At the transition-state theory on optB88-vdW//r2SCAN+rVV10 (no better than guessing on published processes) level, the initial uptake of MoF6 with no inhibitor on Si0.5Ge0.5(100), with OH on each dimer's Si and H on its Ge, on alternate sides of the row versus amorphous Si3N4 with 4.3 NH2 and 4.3 NH per nm² (precursor at 10 Pa) (remark: r2SCAN+rVV10 missed its lab check on sticking probabilities; first steps on ideal surfaces, not a film's selectivity; one patch of a glass that a learned potential made; the limits are for a further step that takes 1 s or no time; the slab has a lower form; this approach missed its lab check on selectivity) shows a lower limit of log10 of the uptake rate on hydroxylated SiGe over that on Si3N4 (550 °C) of -0.1 and a upper limit of log10 of the uptake rate on hydroxylated SiGe over that on Si3N4 (550 °C) of 0.9.